Computed values

We ran r2SCAN+rVV10 on rescaled r2SCAN geometries on B trapped at a vacancy of Nb in NbAl3 in I4/mmm (B next to 4 Al and 1 Nb) (remark: not checked against measurements; a site further from the vacancy may bind it more) and found that its E$_{b}$ of interstitial B to the vacancy (no ZPE, E$_{b}$ > 0 for attraction) is -0.21 eV and its zero-point-corrected vacancy binding energy E$_{bind}$ of interstitial B (ZPE from r2SCAN, positive when binding is favorable) is -0.17 eV.